{"compound": "a-InZnO (In:Zn = 1:5)", "system": "In atom (bonded to 6 O; 3.47 Å from the defect) at an O vacancy holding one H (charge -1; as H on metal; the missing O was bonded to 1 In and 3 Zn; nearest metals Zn at 1.7 Å, Zn at 1.9 Å, In at 2.1 Å, Zn at 2.6 Å and Zn at 2.9 Å)", "method": "DFT-r2SCAN", "remark": "not checked against measurements; a learned potential made the glass; it may ionize in a larger cell; metals trap two of the electrons, and in HSE06 such forms are almost never as stable as charge +1; without the cell's charged background, about 0.2 eV higher per unit of positive charge; with the core hole its sign may differ", "initial-state In 1s core-level shift (CLS) from the mean In binding energy in the defect-free film [eV]": -0.06, "initial-state In 1s core-level binding energy shift relative to the same atom in the defect-free structure [eV]": -0.13}
{"compound": "gaseous GeH", "system": "name: germylidyne radical", "method": "binary-encounter-Bethe (BEB) theory on G0W0 levels//ωB97X-D3(BJ)", "remark": "not checked against measurements", "Maxwellian electron-impact ionization rate coefficient at Te = 2 eV [m³/s]": 6.2e-16, "Maxwellian electron-impact ionization rate coefficient at Te = 3 eV [m³/s]": 3.3e-15, "Maxwellian electron-impact ionization rate coefficient at Te = 5 eV [m³/s]": 1.5e-14, "Maxwellian electron-impact ionization rate coefficient at Te = 10 eV [m³/s]": 5.3e-14}
{"compound": "Al(CH3CH(CH2)CH3)2(dmap) adsorbed on Al-terminated Ni2Al3(10-11)", "system": "dmap: 1-dimethylamino-2-propoxide", "method": "r²SCAN+rVV10//rev-vdW-DF2", "remark": "the same calculation in rev-vdW-DF2 missed its lab check", "E_ads (negative if bound) [eV]": -2.06, "E_form (ref. Al(s), CH4(g), H2O(g), NH3(g), H2(g)) [eV]": 7.14}
{"compound": "near-interface V_O–S defect in the o-Hf0.5Zr0.5O2(100)/a-SiO2 stack", "system": "orthorhombic Hf0.5Zr0.5O2 side, distance to interface 1 = 0.7 Å", "method": "DFT-HSE06", "remark": "one site in one model; the defect moves or rebonds away from this site", "net magnetic moment (spin only) in charge state +6 [μ_B]": 0.00, "shortest interatomic distance from the S atom to a bonded neighbour, O, charge state +6 [Å]": 1.501, "IAO charge of the S atom, charge state +6 [e]": 1.76}
{"compound": "α-cristobalite SiO2(101) with 4.9 Q³ silanols/nm²", "system": "C atom (bonded to 2 H, O and C; one of 4 alike) of intact adsorbed Zr(OEt)4, surface concentration Γ = 0.61 nm⁻²", "method": "r²SCAN on r²SCAN+rVV10 geometries", "Bader charge on C in the ground state [e]": 0.56, "Bader charge of C with the core hole (hole charge included) [e]": -0.53, "change in adsorbate Bader electron population from the ground state to the core-hole state (overestimates electron transfer)": 0.06, "initial-state C 1s CLS range over like atoms (max − min) [eV]": 0.12}
{"compound": "gaseous Zr(tBu)(OMe)3", "system": "name: (tert-butyl)trimethoxozirconium", "method": "B2GP-PLYP-D3(BJ)//ωB97X-D3(BJ)", "remark": "not checked against measurements", "vertical ionization potential [eV]": 7.53, "AIE [eV]": 6.76}
{"compound": "the gas-phase dissociative electron attachment e⁻ + BCl2(acac) → BCl2 + acac⁻", "system": "acac: acetylacetonato", "method": "CCSD(T)//ωB97X-D3(BJ)", "remark": "not checked against measurements", "thermochemical threshold Eth(0 K) [eV]": 2.99}
{"compound": "H interstitial in amorphous Ga2O3", "system": "180-atom cell, configuration 4", "method": "HSE06 (relaxed in HSE06) + transition-state theory with r²SCAN prefactors", "remark": "a learned potential made the glass; the activation energy is too high, to judge by measurements", "log D (base 10, D in cm²/s) for the +1 charge state at 100 °C": -16.7, "log D (base 10, D in cm²/s) for the +1 charge state at 200 °C": -13.6}
{"compound": "gas-phase conversion of SiHCl(CH3)2 to SiHCl2CH3 via protonolysis by HCl with release of CH4", "method": "transition-state theory with Eckart tunneling on CCSD(T)//ωB97X-D3(BJ)", "remark": "the same calculation in ωB97M-V missed its lab check on rates", "log₁₀ of the rate coefficient in cm³ molecule⁻¹ s⁻¹ at 100 °C in the high-pressure limit": -37.0, "log₁₀ of the rate coefficient in cm³ molecule⁻¹ s⁻¹ at 200 °C in the high-pressure limit": -32.0, "log₁₀ of the rate coefficient in cm³ molecule⁻¹ s⁻¹ at 300 °C in the high-pressure limit": -28.7, "log₁₀ of the rate coefficient in cm³ molecule⁻¹ s⁻¹ at 400 °C in the high-pressure limit": -26.4}
{"compound": "HfO2", "space_group": "Pca21", "system": "strontium–carbon complex (Sr_Hf–C_O), minimum-energy configuration at every charge state", "method": "DD-r²SCAN", "remark": "not checked against measurements", "algebraically smallest eigenvalue of Pij, the elastic dipole tensor, in the 0 charge state (positive if the crystal expands) [eV]": 13.9, "intermediate eigenvalue of the elastic dipole tensor in charge state 0 (positive for lattice expansion) [eV]": 19.1, "highest principal component of the elastic dipole tensor, P_max (charge state 0, positive for expansion of the host) [eV]": 28.3}
{"compound": "three-step thermal ALD of TiSi2 on silicon-terminated C54-phase TiSi2(111) with Ti(CH3)Cl3, Si2Cl6 and H2 pulsed in that order", "system": "doses: 10 Pa for 2 s then 100 Pa for 10 s then 100 Pa for 10 s, with 5 s purges", "method": "a mean-field microkinetic model on r²SCAN+rVV10//rev-vdW-DF2 (worse than guessing on published processes)", "remark": "this model missed its lab check; the model has no sink for the precursor's carbon, so any that stays limits growth; saturation is unsure, as dense layers rebuild the surface; no growth of TiSi2, with solid TiC favoured; that may be false, as this functional puts deposition too far uphill", "net growth per cycle of silicon at a deposition temperature of 300 °C [atoms/nm²]": -0.019}
{"compound": "antipolar orthorhombic Pbca HfO2 with cation fractions of 3.12% scandium and 3.12% vanadium", "system": "zero stress, one Hf30ScVO64 special quasirandom structure (SQS)", "method": "DFT (LDA)", "remark": "not checked against measurements", "total energy relative to the ferroelectric orthorhombic phase (Pca21) [meV per formula unit]": -17.0}
{"compound": "aqueous conversion of [Co(CH2N5)(OH)(H2O)4]⁺ (octahedral, singlet, ligand bound by 1 ring N) to [Co(CH2N5)(OH)(H2O)3]⁺ (trigonal bipyramidal, quintet, ligand bound by 1 ring N)", "system": "balanced by liquid water; ligand, in any protonation state: 5-aminotetrazolate", "method": "LC-ωPBE-D3(BJ)/SMD//B3LYP-D4 with no outer waters", "remark": "not checked against measurements; a structure keeps a stray imaginary mode", "Gibbs energy change under standard-state conditions at 25 °C [kJ mol⁻¹]": -1.8}
{"compound": "clean NiSi(010) slab (Miller indices referred to the Pnma cell with b shortest)", "system": "surface Ni atom (bonded to H and 5 Si, and to Si of the adsorbate; 0.2 Å above the adsorbate-free surface's top heavy atom) beside intact adsorbed SiH3(NEt2), surface concentration Γ = 0.89 nm⁻²", "method": "PBEsol ΔSCF on r²SCAN+rVV10 geometries", "remark": "its lab check passed, but had no case like this; the thin slab distorts; the surface is metastable, as it has a lower form; its calibration, in a metal, may not carry over", "binding energy of the Ni 2p3/2 photoemission line (zero at the Fermi level, calibrated using one measured line) [eV]": 853.27}
{"compound": "non-crystalline In–Ga–Zn oxide with [In]:[Ga]:[Zn] = 3:2:1", "system": "O atom (bonded to 1 In and 2 Ga; 3.80 Å from the defect) at an O vacancy (charge 0; the missing O was bonded to 2 In, 1 Ga and 1 Zn; nearest metals In at 1.7 Å, Ga at 1.8 Å, Zn at 2.2 Å, In at 2.4 Å and In at 3.4 Å)", "method": "DFT-r2SCAN", "remark": "not checked against measurements; a learned potential made the glass; with the core hole its sign may differ", "initial-state O 1s core-level shift (CLS) from the mean O binding energy in the defect-free film [eV]": -0.15, "initial-state O 1s core-level binding energy shift relative to the same atom in the defect-free structure [eV]": 0.03}
{"compound": "SiO2 layer on the (110) surface of silicon", "system": "Si atom (bonded to 4 Si at 2.34 to 2.35 Å; 2.6 Å from the defect's centre; 8.7 Å into the Si from the interface) at interstitial H (charge -1; 8.4 Å into the Si from the interface) in a stack", "method": "PBEsol ΔSCF on HSE06 geometries", "remark": "atoms' shifts narrowly missed their lab check; one small model of the interface; the frozen core made Si's shifts 12% too large in test molecules", "ΔEB(Si 2p) relative to the same atom in the defect-free system [eV]": -0.46, "initial-state term of ΔEB(Si 2p) relative to the same atom in the defect-free model [eV]": -0.43, "final-state relaxation contribution to the Si 2p BE shift vs. the same atom with no defect [eV]": -0.03}
{"compound": "*MoO2Br2 → *MoOBr2 + *O on Mo(321) predosed with oxygen to 10.8 atoms nm⁻²", "system": "simulation cell of 1.11 nm² in the surface plane", "method": "rev-vdW-DF2", "remark": "this method missed its lab check on clean surfaces' barriers; the barrier may be too high, as the path starts above the reactants' lowest state; the saddle has no imaginary mode on a rigid slab; the surface itself rearranges; the layer rearranges into a higher form than its reference, and a lower one may exist", "Ea,app (from the gas-phase reactant) [eV]": -2.27, "transition-state energy relative to that on the clean surface, both referenced to the gas phase [eV]": 3.98}
{"compound": "monoclinic ZrO2", "space_group": "P21/c", "system": "Co on Zr's site, charge -1, spin 2, about C1 symmetry, nucleus: O with 1 Co at 2.01 Å and 2 Zr at 2.03 to 2.04 Å, 2.01 Å from the atom with the most spin", "method": "PBEsol on HSE06 geometries", "isotropic part of the ¹⁷O hyperfine tensor [MHz]": -13.4, "anisotropic ¹⁷O hyperfine coupling constant b (A∥ = a + 2b) [MHz]": -5.55, "oxygen-17 quadrupole coupling constant (QCC) [MHz]": -1.87, "Voronoi atomic spin population ρ [electrons]": 0.158}
{"compound": "Ge(100)(2×1) with 0.5 ML SH and 0.5 ML H paired on each dimer, with SH confined to one side of the row", "system": "In atom (in C2H6In; bonded to 2 C, and to 2 S of the surface) of the adsorbed product of the step S-H* + InMe3 → S-InMe2* + CH4, surface concentration Γ = 0.78 nm⁻²", "method": "PBEsol ΔSCF on r²SCAN+rVV10 geometries", "remark": "not checked against measurements; the product may have lower forms", "ΔBE(In 3d5/2) vs. In bonded to 3 C in InMe3(g) [eV]": -1.26}
{"compound": "beta-Si3N4", "system": "germanium–germanium complex (Ge_Si–Ge_Si), charge -1, spin 1/2, about C1 symmetry, nucleus: Ge with 4 N at 1.87 to 1.93 Å, part of the defect and with the most spin", "method": "DFT-HSE06", "remark": "this charge is never the stable one; the sign means little, as η is near 1", "nuclear quadrupole coupling constant CQ of ⁷³Ge [MHz]": 25.2, "electric field gradient asymmetry parameter": 1}
{"compound": "bare InAs(110)", "system": "etch step *InCl + HCl(g) → *InCl-Cl + H (on 1 As), where Cl is shared with In (HCl splitting its H-Cl bond; once the site has reacted with 1 HCl), 1.57 nm² cell", "method": "RPBE//r²SCAN+rVV10", "remark": "not checked against measurements; a barrierless path may exist; the molecule first splits at other atoms", "kinetic barrier relative to an intermediate state [eV]": 0.58, "transition-state energy relative to the separated reactants [eV]": 0.01, "reverse activation energy from an intermediate [eV]": 0.49}
{"compound": "(100)-oriented Si0.5Ge0.5 with a 2×1 surface whose dimer atoms each carry one H", "system": "etch step F2(g) → 2 F (together on its neighbour Si), with the surface's Si-Si and Si-Ge parted, and Si-Ge formed (the first reaction of F2 near the Si-Si back bond of (*Ge)(*GeH)(*Si)SiH), near the site: one Si that starts bonded to Si at 2.36, Si at 2.36, Si at 2.39 and Ge at 2.41 Å, 1.22 nm² cell", "method": "rev-vdW-DF2//r²SCAN+rVV10", "remark": "not checked against measurements; one random arrangement of the alloy", "ΔE_rxn from isolated reactants to product [eV]": -5.70}
{"compound": "HfZrO4", "space_group": "Pc", "system": "hydrogen–lanthanum complex (H_i–La_Hf), polar orthorhombic phase, Hf and Zr in alternate (001) planes, charge +1, spin 1/2, about C1 symmetry, nucleus: Zr with 7 O at 2.01 to 2.35 Å, 2.11 Å from the atom with the most spin", "method": "PBEsol on HSE06 geometries", "remark": "a lower, rearranged state exists; the isotropic part is numerically unsure by about 3 MHz; the isotropic part lacks core polarization", "⁹¹Zr isotropic hyperfine coupling constant [MHz]": 9.34}
{"compound": "a-InZnO (In:Zn = 1:3)", "system": "O atom (bonded to 1 In and 3 Zn; 3.77 Å from the defect) at an O vacancy (charge +2; the missing O was bonded to 4 Zn; nearest metals Zn at 1.8 Å, Zn at 1.9 Å, Zn at 2.0 Å, Zn at 2.1 Å and Zn at 3.0 Å)", "method": "HSE06 on r²SCAN geometries", "remark": "such values missed their lab check; a learned potential made the glass", "C_Q (e²qQ/h) of ¹⁷O [MHz]": -2.69}
{"compound": "SiO2/Si3N4 interface", "system": "N atom (bonded to 3 Si at 1.67 to 1.75 Å; bonded to the added Si; 6.4 Å into the amorphous Si3N4 from the other interface) at interstitial Si (charge +2; 6.8 Å into the amorphous Si3N4 from the interface) in a stack", "method": "DFT-HSE06", "remark": "one small model of the interface; includes a wider rearrangement of the stack; a bond of the stack has broken", "IAO atomic charge of nitrogen in the electronic ground state [e]": -1.12}
{"compound": "*CH3CH2I → *CH3CHI + *H on CO*-precovered Ru(0001), 9.8 CO* nm⁻²", "system": "simulation cell of 1.02 nm² in the surface plane", "method": "RPBE//rev-vdW-DF2", "remark": "any barrier to entering the layer is left out; further bonds break past the saddle", "Ea,app (from the gas-phase reactant) [eV]": 2.01}
{"compound": "reaction chd* → cyclo[CH2CHCHCHCHCH]* + H* on Ir(111) precovered with 3.1 acac per nm²", "system": "1.61 nm² cell, acac: acetylacetonate, chd: 1,3-cyclohexadiene", "method": "rev-vdW-DF2", "remark": "the layer has a lower arrangement that the search missed; the layer rearranges into a higher form than its reference, and a lower one may exist; the search may have missed a lower arrangement of the layer", "carbon-hydrogen distance in the activated complex (bond being broken) [Å]": 1.46, "abs(ν_imag) at the TS, rigid slab [cm^-1]": 737, "net Bader charge on the adsorbate in the activated complex [e]": -0.06, "zero-point energy correction to the forward activation energy [eV]": -0.08}
{"compound": "Al2O3 on GaN(0001)", "system": "Ga atom (bonded to 3 N at 1.93 to 1.97 Å; 1.9 Å from the defect's centre; 1.7 Å into the GaN from the interface at the N face (000-1) of GaN) at an N vacancy (charge +1; 0.9 Å into the GaN from the interface at the N face (000-1) of GaN) in a stack", "method": "HSE06 ΔSCF", "remark": "atoms' shifts narrowly missed their lab check; one small model of the interface; the glass has partly ordered", "ΔEB(Ga 2p) relative to the same atom in the defect-free system [eV]": 0.48}
{"compound": "one Pt atom on a free-standing 1H-MoTe2 sheet with an O impurity on one Te site of the upper surface", "system": "adsorbed from above", "method": "r²SCAN+rVV10", "r_min(Pt–O) [Å]": 2.42}
{"compound": "CH3CH2I* → C2H5* + I* on Cp-precovered Rh(111) (1.9 Cp/nm²)", "system": "simulation cell of 1.57 nm² in the surface plane", "method": "harmonic transition-state theory on RPBE//rev-vdW-DF2", "log10 of the backward rate constant in site⁻¹ s⁻¹ at 300 °C and unit coverages": -2.7}
{"compound": "a-GaZnO (Ga:Zn = 1:2)", "system": "O atom (bonded to 1 Ga and 2 Zn; 1.84 Å from the defect) at interstitial H (charge +1; as a hydroxyl; nearest metals Zn at 2.4 Å, Zn at 2.4 Å, Zn at 2.4 Å, Ga at 2.6 Å and Zn at 2.8 Å)", "method": "DFT-r2SCAN", "remark": "not checked against measurements; a learned potential made the glass; includes a lasting rearrangement of the glass; without the cell's charged background, about 0.2 eV higher per unit of positive charge; with the core hole its sign may differ", "initial-state O 1s core-level shift (CLS) from the mean O binding energy in the defect-free film [eV]": -0.40, "initial-state O 1s core-level binding energy shift relative to the same atom in the defect-free structure [eV]": 0.12}
{"compound": "the gas-phase silylation MoO2I2 + SiH2Cl2 → MoO2(SiHCl2)I + HI", "method": "PW6B95-D3(BJ)//ωB97X-D3(BJ)", "remark": "not checked against measurements", "singlet TS enthalpy relative to isolated reactants (T = 298 K) [kJ mol⁻¹]": 150.5}